First-principles data

1. low-density a-SiO<sub>2</sub>, reaction Si-O + NH3 → Si-NH2 + H-O of one molecule with one Si-O bond, single typical site: bond length 1.63 Å, Si under attack with 4 O neighbors, departing O with 2 Si neighbors and a bond angle of 136°: r2SCAN+rVV10 (remark: barely checked against measurements; the glass is a bond-switching model; probably about 0.2 eV too low, to judge by coupled cluster on molecules) transition state energy E<sub>TS</sub> (referenced to the free gas and pristine glass) 1.63 eV, barrier height from the molecule's lowest-energy configuration adjacent to the bond 1.69 eV